Computed values

We ran HSE06 on MgCu4Tl [F-43m] (remark: without LO-TO splitting) and found that its highest zone-center phonon frequency is 273 cm⁻¹.
We ran r2SCAN on LiAgPb2Br6 [R3] (remark: without LO-TO splitting) and found that its highest zone-center phonon frequency is 191 cm⁻¹.